First-principles data

substitutional N on the Si site at the type-B NiSi$_2$/Si(111) interface, 1.95×10¹⁴ per cm² by DFT-r2SCAN (remark: another sort of site lies lower; an idealized interface; this method failed its lab check) -> energy relative to the main interface site (as an interstitial, in the interior of Si) -0.12 eV, energy relative to the main interface site (in place of Si, in the interior of Si) 0.16 eV, energy relative to the main interface site (in place of Si, in the sixth atomic layer of Si) 0.17 eV, energy relative to the main interface site (in place of Si, in the third atomic layer of Si) 0.22 eV, energy relative to the main interface site (as an interstitial, in the interface) -0.54 eV, energy relative to the main interface site (in place of Si, in the second atomic layer of Si) 0.00 eV